First-principles data

MoNi in P4/mmm, no. 123, (001) in-plane biaxial strain of +1.6%; r2SCAN meta-GGA; cell volume per atom 13.1 Å³/atom
NbS<sub>2</sub> in P6<sub>3</sub>/mmc, no. 194, at 8 GPa; PBE+D3(BJ); cell volume per atom 16.8 Å³/atom